Simulation summary

At the r2SCAN level, NbW (Cmme) shows a total magnetic moment per atom of 0.00 μB/atom.
At the r2SCAN+rVV10 level, Zr2PCl2 (R-3m) shows a ΔEf of -1.85 eV per atom.
According to r2SCAN, Ni2BiTe (P-6m2) has a volume of 18.7 Å³ per atom.
According to HSE06, Pd2GeSiSe2 (Pc) has a calculated minimum vertical gap between the valence and conduction bands of 0.73 eV.
At the r2SCAN level, ThMnRh2 (Fm-3m) shows an rms Fermi velocity of 5.11 10⁵ m/s and a majority-spin plasma frequency squared minus minority-spin plasma frequency squared of -0.7 eV².
At the PBE level, Ni2PtGa3 (Cmmm) shows a calculated electronic band gap of 0.00 eV.
At the isotropic Eliashberg theory in PBEsol level, Li4GaGe3 (P4/mmm) shows an isotropic Migdal–Eliashberg critical temperature of 3.1 K.
At the r2SCAN level, Li8B18O (C2/m) shows a ρ_calc of 1.85 g/cm^3 and a cohesive energy of 5.16 eV per atom.